First-principles data

## amorphous phase of In-Ga-Zn-O with 1:1:4 cation stoichiometry, O atom (bonded to 1 In, 1 Ga and 2 Zn; to 2 In, 1 Ga and 1 Zn without the defect; 2.93 Å from the defect) at an O vacancy holding one H (charge -1; as H on metal; the missing O was bonded to 1 Ga and 3 Zn; nearest metals Ga at 1.7 Å, Zn at 2.0 Å, Zn at 2.5 Å, Zn at 2.6 Å and Zn at 3.3 Å)
LAK on r2SCAN geometries results
remark: such values missed their lab check; a learned potential made the glass; it may ionize in a larger cell; metals trap two of the electrons, and in HSE06 such forms are almost never as stable as charge +1; includes a lasting rearrangement of the glass
¹⁷O QCC (C_Q): -2.12 MHz

## amorphous In-Ga-Zn oxide (In:Ga:Zn = 4:1:1), O atom (bonded to 4 In; 2.72 Å from the defect) at an O vacancy holding one H (charge -1; as H on metal; the missing O was bonded to 3 In and 1 Zn; nearest metals Zn at 1.6 Å, In at 2.1 Å, In at 2.2 Å, In at 3.6 Å and In at 3.7 Å)
LAK on r2SCAN geometries results
remark: such values missed their lab check; a learned potential made the glass; it may ionize in a larger cell; metals trap two of the electrons, and in HSE06 such forms are almost never as stable as charge +1; includes a lasting rearrangement of the glass
¹⁷O QCC (C_Q): 1.68 MHz

## low-density non-crystalline InGaZnO4 (mass density 5.24 g/cm³), O atom (bonded to 2 Ga and 1 Zn; 3.74 Å from the defect) at an O vacancy holding one H (charge -1; as H on metal; the missing O was bonded to 2 In and 2 Zn; nearest metals In at 1.5 Å, In at 2.1 Å, Zn at 2.5 Å, Zn at 2.6 Å and Ga at 3.9 Å)
HSE06 on r2SCAN geometries results
remark: such values missed their lab check; a learned potential made the glass; metals trap two of the electrons, and in HSE06 such forms are almost never as stable as charge +1
¹⁷O QCC (C_Q): 4.03 MHz

## amorphous GaZnO_x (Ga/Zn = 1/1), O atom (bonded to 2 Ga and 1 Zn; 2.59 Å from the defect) at interstitial H (charge -1; as H on metal; nearest metals Zn at 1.7 Å, Zn at 1.8 Å, Ga at 2.5 Å, Zn at 3.1 Å and Ga at 3.3 Å)
r2SCAN meta-GGA results
remark: such values missed their lab check; a learned potential made the glass; usually not the lowest form at this charge
¹⁷O QCC (C_Q): 5.78 MHz
asymmetry parameter η of the electric field gradient tensor: 0.72

## amorphous In-Ga-Zn oxide (In:Ga:Zn = 1:1:2), O atom (bonded to 1 Ga and 2 Zn; 2.81 Å from the defect) at an O vacancy holding one H (charge -1; as H on metal; the missing O was bonded to 1 In, 1 Ga and 2 Zn; nearest metals Zn at 2.0 Å, Ga at 2.0 Å, In at 2.1 Å, Zn at 2.3 Å and Zn at 3.4 Å)
HSE06 on r2SCAN geometries results
remark: such values missed their lab check; a learned potential made the glass; it may ionize in a larger cell; metals trap two of the electrons, and in HSE06 such forms are almost never as stable as charge +1
¹⁷O QCC (C_Q): 4.91 MHz

## amorphous InGaO_x (In/Ga = 1/2), O atom (bonded to 3 Ga; 3.70 Å from the defect) at interstitial H (charge -1; as a hydroxyl; nearest metals Ga at 2.4 Å, In at 2.5 Å, In at 2.8 Å, Ga at 2.9 Å and Ga at 3.0 Å)
LAK on r2SCAN geometries results
remark: such values missed their lab check; a learned potential made the glass; it may ionize in a larger cell; metals trap two of the electrons, and in HSE06 such forms are almost never as stable as charge +1
¹⁷O QCC (C_Q): 5.97 MHz

## amorphous InZnO_x (In/Zn = 1/1), O atom (bonded to 3 In and 1 Zn; 3.80 Å from the defect) at interstitial H (charge +1; as a hydroxyl; nearest metals In at 2.3 Å, Zn at 2.5 Å, In at 2.6 Å, In at 2.6 Å and In at 2.9 Å)
r2SCAN meta-GGA results
remark: such values missed their lab check; a learned potential made the glass
¹⁷O QCC (C_Q): 2.44 MHz
asymmetry parameter η of the electric field gradient tensor: 0.66

## non-crystalline In2O3, O atom (bonded to 3 In; 3.19 Å from the defect) at an O vacancy (charge 0; the missing O was bonded to 4 In; nearest metals In at 1.8 Å, In at 2.0 Å, In at 2.6 Å, In at 3.0 Å and In at 3.7 Å)
r2SCAN meta-GGA results
remark: such values missed their lab check; a learned potential made the glass; it may ionize in a larger cell
¹⁷O QCC (C_Q): 4.56 MHz
asymmetry parameter η of the electric field gradient tensor: 0.59